| crystal | space group | theory | formation energy [eV per atom] |
|---|---|---|---|
| monoclinic Ti<sub>2</sub>GeWN<sub>6</sub> | P2<sub>1</sub>/c | DFT (r2SCAN) | -0.91 |
| hexagonal cobalt monohydride | P6<sub>3</sub>/mmc | DFT (r2SCAN) | 0.12 |